Computed values

Cu$_{2}$GaBTe$_{4}$ in #82 by PBEsol+D3(BJ) → electron band mass 0.36 mₑ
ThCdNAs in R-3m by PET-OMat-S (machine-learned potential) → E$_{f}$ -1.1 eV/atom
Mg$_{2}$CdZnO$_{4}$ (magnesium cadmium zinc oxide) in #8 by HSE06 hybrid DFT → atomic volume 13 Å³/atom
BeZn4S3Te2 in R3m, -2% biaxial strain in the (10-10) plane by PET-OMat-S (machine-learned potential) → frequency of the lowest Γ-point optical mode (negative values denote imaginary frequencies) 29.75 1/cm
ordered Sn$_{0.375}$Ge$_{0.25}$Si$_{0.375}$ in #156, at 2 GPa by DFT-LDA → atomic volume 25 Å³/atom
KRbAg$_{2}$ZrTe$_{4}$ in #3 by SG4 → electron band mass 0.52 mₑ
TiZn$_{2}$Ge (titanium zinc germanide) in #123, fixed HfZn$_{2}$Ge cell by r2SCAN meta-GGA → ρ$_{ph}$(300 K) in the ab plane 13.85 μΩ·cm, c-axis electron-phonon resistivity at room temperature 17.11 μΩ·cm, electron-phonon interaction constant lambda 0.285, average distance an electron travels between collisions at room temperature 10.07 nm
CdSiP$_{2}$ chalcopyrite by r2SCAN meta-GGA → E$_{f}$ -0.3 eV/atom; vs expt.: formation enthalpy -0.2819 eV/atom